formula  space group  system  method  remark  result
FeCoAl2  Pmma, orthorhombic  Ga_Al defect (next to 2 Co and 6 Fe), 1 out of 16  r²SCAN  doubtful: the cells may be in different spin or electronic states, so their differences needn't come from the stated change  lattice constant a 4.076 Å; lattice constant b 2.817 Å; lattice constant c 8.159 Å; mean distance from the doped site to its 8 nearest neighbours 2.463 Å; change in volume per atom 2.450 %
Zr2FeIn  P4/mmm, tetragonal  -  GGA-PBEsol  -  magnetic moment 0.2 μB/atom
Ca6NiSb2  P-62m, hexagonal  -  LDA  doubtful: it includes the strain energy of another functional's geometry  formation energy -0.6 eV/atom
Al2GaP2As  Imm2, orthorhombic  (010) surface plane, film thickness 7.8 Å  HSE06@PBE  -  ionization potential 5.9 eV
Mg2Pd3Cu3  Pmmm  -  r²SCAN  -  density of states within about 0.4 eV of the Fermi level 0.236 states/eV per atom
Ba2P7Br  P21/m, monoclinic  neutral V_P defect (site 5 of 5), simulation box of 40 atoms  GGA-PBEsol  -  calculated widest gap near the Fermi level 0.526 eV; calculated gap between filled and empty levels 0.000 eV
Ta2N  P-31m  (10-11) surface, 13.4 Å film  HSE  -  work function 3.6 eV
Nb4SiBi2  -  (100) surface slab, about 10 Å thick, orientation given in the ordered crystal's axes, with vanadium in place of the outermost niobium  GGA-PBEsol  -  density of states within about 0.2 eV of the Fermi level 0.662 states/eV per atom; spin polarisation near the Fermi level -6.97 %; largest spin moment on one atom 0.456 μB
Ru5Pt  P-6m2, hexagonal  -  GGA-PBEsol  -  volume 14 Å³/atom
La2Pd4InGe3  P-4m2, tetragonal  neutral V_Pd defect (site 2 of 3), simulation box of 30 atoms  PBEsol+DMFT  -  largest lasting moment of a d shell in the paramagnet 0.027 μB; largest instantaneous moment of a d shell 0.769 μB
HfTaMn2  P4/mmm, tetragonal  (110) surface plane, film thickness 8.7 Å  HSE  -  calculated band gap 0.0 eV
In3Ga3SSe5  Cm, monoclinic  -  SevenNet-l3i5+D3(BJ) (machine-learned potential)  -  lowest optical phonon at the zone centre (negative if imaginary) 34.47 cm⁻¹
cadmium silicon phosphide  I-42d, tetragonal  Sn_Cd defect, 1 out of 8  vdW-DF-cx  -  net spin moment of the cell 0.007 μB; largest spin moment on one atom 0.001 μB
TiNb2Ru3  P-3m1, trigonal  -  vdW-DF3-opt2  doubtful: it includes the strain energy of another functional's geometry  formation energy -0.4 eV/atom
SrRh2SiGe  P4/nmm, tetragonal  -  GGA-PBEsol  -  elastic constant C44 53.45 GPa; Poisson's ratio (Hill average) 0.335; longitudinal speed of sound in a polycrystal 5.075 km/s; transverse speed of sound in a polycrystal 2.526 km/s; elastic Debye temperature 323.7 K
mercuric oxide  C2/c, monoclinic  Zn_Hg defect, 1 out of 18  r2SCAN+D3(BJ)  -  lattice constant a 6.325 Å; lattice constant b 3.485 Å; lattice constant c 6.552 Å; mean distance from the doped site to its 2 nearest neighbours 1.881 Å; change in volume per atom -2.487 %